{"compound": "a free-standing (011) film of 3 cation layers cut from antipolar orthorhombic (Pbca) ZrO2", "system": "indexed on a 10.1 × 5.3 × 5.1 Å cell, bare", "method": "LDA on r2SCAN+rVV10 geometries", "remark": "not checked against measurements; the film left that phase as it relaxed, and what it became depends on the search", "excess energy per surface area (mean of both faces, relative to the crystal) [J/m²]": 1.667, "energy relative to the bulk monoclinic (P21/c) phase [meV per cation]": 1304.5, "magnitude of the difference between its faces' vacuum levels [eV]": 0.01}
{"compound": "free-standing HfO₂ slab (parent phase: tetragonal P42/nmc, orientation: (110), cation layers: 4)", "system": "Miller indices refer to a 3.6 × 3.6 × 5.2 Å cell, 2 O per 26 Å² cell on each surface replaced by 2 F each", "method": "r2SCAN on r2SCAN+rVV10 geometries", "remark": "not checked against measurements; the film left that phase as it relaxed, and what it became depends on the search", "excess energy per surface area (mean of both faces, relative to the crystal and free HF and H2O at 0 K) [J/m²]": -1.787, "energy relative to the bulk monoclinic (P21/c) phase and free HF and H2O at 0 K [meV per cation]": -577.5, "magnitude of the difference between its faces' vacuum levels [eV]": 0.00}
{"compound": "free-standing (001) slab of polar orthorhombic (Pca21) Hf₀.₅Zr₀.₅O₂ with 6 cation layers", "system": "[001] polar axis, layer-by-layer Hf/Zr ordering, H₂O adsorption on both faces (1 per face per 26 Å²), faces assigned by as-cut polarity", "method": "r2SCAN+rVV10", "remark": "not checked against measurements; the film left that phase as it relaxed, and what it became depends on the search", "excess energy per surface area (mean of both faces, relative to the crystal and free H2O at 0 K) [J/m²]": 0.728, "energy relative to the bulk monoclinic (P21/c) phase and free H2O at 0 K [meV per cation]": 239.6}